Computed values

With PBEsol on HSE06 geometries, we obtain for C on Al's site next to Si on Al's site in alpha-Al2O3 in R-3c (charge -1, spin 1/2, about C1 symmetry, nucleus: Al with 6 O at 1.81 to 2.07 Å, 2.82 Å from the atom with the most spin) (remark: the isotropic part lacks core polarization) an isotropic ²⁷Al hyperfine coupling a of 25.8 MHz and an axial ²⁷Al hyperfine coupling b (A∥ = a + 2b) of 1.86 MHz.
Calculations on an O atom (bonded to 1 In and 2 Ga; 3.34 Å from the defect) at an O vacancy holding two H (charge +2; as one H on metal and a hydroxyl; the missing O was bonded to 3 Ga; nearest metals Ga at 1.9 Å, Ga at 2.2 Å, Ga at 2.3 Å, In at 3.5 Å and Ga at 3.7 Å) in a-In-Ga-O (cation ratio In:Ga = 1:5) with LAK on r2SCAN geometries (remark: such values missed their lab check; a learned potential made the glass) yield a quadrupole coupling C_Q of ¹⁷O of 3.50 MHz.
With r2SCAN on HSE06 geometries, we obtain for Hf on Al's site next to S on N's site in wurtzite AlN in P63mc (charge +1, spin 1/2, about Cs symmetry, nucleus: S with 3 Al at 2.21 Å and 1 Hf at 2.41 Å, part of the defect, 2.41 Å from the atom with the most spin) (remark: the isotropic part lacks core polarization) an isotropic ³³S hyperfine coupling a of -12.0 MHz and an axial ³³S hyperfine coupling b (A∥ = a + 2b) of -0.88 MHz.
Calculations on the band of the free N-H stretch of hydrogen-bonded NH2 bonded to Hf and Si (one mode per cell) at the reacting site after the step N-H* + HfCl4 → N-HfCl3* + HCl on β-Si₃N₄(101̄0) (NH₂: 4.5 nm⁻², NH: 4.5 nm⁻²) (cell covering 1.3 square nanometres) with PBEsol (remark: such values missed their lab check in r2SCAN+rVV10; the product may have lower forms) yield a harmonic wavenumber of 3391 cm-1.